{"formula": "Cu", "sg": "Fm-3m", "case": "ordered alloy with Zr on 1 of 16 Cu sites, neutral Cu15Zr cell of symmetry Fmmm, in tension along [110], other stresses relaxed", "xc": "DFT-r2SCAN", "separation of the neighboring copper atoms pulled apart most under tensile loading to 0% strain [Å]": 2.511, "separation of the neighboring copper atoms pulled apart most under tensile loading to 1% strain [Å]": 2.543, "separation of the neighboring copper atoms pulled apart most under tensile loading to 2.5% strain [Å]": 2.593, "separation of the neighboring copper atoms pulled apart most under tensile loading to 3.8% strain [Å]": 2.635, "separation of the neighboring copper atoms pulled apart most under tensile loading to 4.4% strain [Å]": 2.657, "separation of the neighboring copper atoms pulled apart most under tensile loading to 5% strain [Å]": 2.678}